DFT results

When Te-I (at 1.5 GPa) is calculated with r2SCAN+D3(BJ), the lowest optical phonon at the zone centre (negative if imaginary) is 89.28 cm⁻¹.
We ran PET-OMat-S (machine-learned potential) on monoclinic Fe₅Pt₂Ni₃ (P2/m, No. 10) and found that its lowest optical phonon at the zone centre (negative if imaginary) is 80.43 cm⁻¹.
We ran DFT-PBEsol on tetragonal SrMg₂N₂ (P4mm, No. 99) (-1% uniaxial strain along [100]) and found that its lowest optical phonon at the zone centre (negative if imaginary) is 58.82 cm⁻¹, its mean electronic relative permittivity is 5.677 and its long-wavelength refractive index (mean over directions) is 2.383.
When MgAgSb (F-43m) (-1.2% biaxial strain in the (001) plane) is calculated with MACE-MPA-0 (machine-learned potential), the lowest optical phonon at the zone centre (negative if imaginary) is 105.5 cm⁻¹.
We ran MACE-MPA-0 (machine-learned potential) on tetragonal TiMoRu₂ (P4/mmm, No. 123) and found that its lowest optical phonon at the zone centre (negative if imaginary) is 106.6 cm⁻¹.
We ran DFT-PBEsol on tetragonal NbNiAl₂ (I4̄m2, No. 119) (+1.5% biaxial strain in the (001) plane) and found that its lowest optical phonon at the zone centre (negative if imaginary) is 125.5 cm⁻¹.
We ran DFT-PBE on monoclinic GaAl₃P₂As₂ (Pm, No. 6) (+2% biaxial strain in the (001) plane) and found that its lowest optical phonon at the zone centre (negative if imaginary) is 87.48 cm⁻¹, its mean electronic relative permittivity is 9.835 and its long-wavelength refractive index (mean over directions) is 3.136.
When hexagonal CoAg (P6̄m2, No. 187) is calculated with PET-OMat-S (machine-learned potential), the lowest optical phonon at the zone centre (negative if imaginary) is 84.42 cm⁻¹.
When cubic Rb₂TaNbO₆ (Fm3̄m, No. 225) (on the lattice of K2TaNbO6) is calculated with MACE-MPA-0 (machine-learned potential), the lowest optical phonon at the zone centre (negative if imaginary) is -120.8 cm⁻¹.
We ran MACE-MPA-0+D3(BJ) (machine-learned potential) on a sheet of Hf3TiS8 (+2% biaxial strain in its plane) and found that its lowest optical phonon at the zone centre (negative if imaginary) is 35.49 cm⁻¹.
When rhombohedral ScInO₃ (R3c, No. 161) is calculated with MACE-MPA-0 (machine-learned potential), the lowest optical phonon at the zone centre (negative if imaginary) is 135.2 cm⁻¹.
We ran DFT (LDA) on hcp Ag and found that its lowest optical phonon at the zone centre (negative if imaginary) is 74.37 cm⁻¹.
We ran DFT-PBE on TiFe (Pm-3m) (+3.6% biaxial strain in the (001) plane, other dimensions held) and found that its lowest optical phonon at the zone centre (negative if imaginary) is 207.0 cm⁻¹.
We ran PET-MAD-S 1.6 (machine-learned potential) on hexagonal ScRuB (P6̄2m, No. 189) and found that its lowest optical phonon at the zone centre (negative if imaginary) is 112.9 cm⁻¹.
When tetragonal Li₂SrSnS₄ (I4̄2m, No. 121) (+2.4% uniaxial strain along [100]) is calculated with DFT-PBEsol, the lowest optical phonon at the zone centre (negative if imaginary) is 92.42 cm⁻¹, the mean electronic relative permittivity is 5.360 and the long-wavelength refractive index (mean over directions) is 2.315.
When tetragonal EuSnO₂Cl₂ (P4mm, No. 99) is calculated with MACE-MPA-0 (machine-learned potential), the lowest optical phonon at the zone centre (negative if imaginary) is 72.72 cm⁻¹.
When SnI2 (R-3m) is calculated with rVV10, the lowest optical phonon at the zone centre (negative if imaginary) is 19.01 cm⁻¹.
When trigonal Zn₃SeTe₂ (P3m1, No. 156) is calculated with DFT (LDA), the lowest optical phonon at the zone centre (negative if imaginary) is 39.64 cm⁻¹.
When monoclinic WVSn₂S₈ (C2/m, No. 12) is calculated with MACE-MPA-0 (machine-learned potential), the lowest optical phonon at the zone centre (negative if imaginary) is -92.84 cm⁻¹.
When tetragonal NaFeAs (P4/nmm, No. 129) is calculated with DFT-PBE (remark: doubtful), the lowest optical phonon at the zone centre (negative if imaginary) is 139.0 cm⁻¹.
We ran MACE-MPA-0 (machine-learned potential) on cubic WNiAl₂ (Fm3̄m, No. 225) and found that its lowest optical phonon at the zone centre (negative if imaginary) is 157.4 cm⁻¹.
We ran EAM (force field) on tetragonal Co₆PtNi (P4/mmm, No. 123) and found that its lowest optical phonon at the zone centre (negative if imaginary) is 110.3 cm⁻¹.
When NaCl-type SnSb (+1% uniaxial strain along [001], other dimensions held) is calculated with DFT-PBEsol, the lowest optical phonon at the zone centre (negative if imaginary) is 68.22 cm⁻¹.
When tetragonal ordered Cd₀.₅Zn₀.₅Te (P4̄m2, No. 115) is calculated with DFT-PBEsol, the lowest optical phonon at the zone centre (negative if imaginary) is 42.00 cm⁻¹.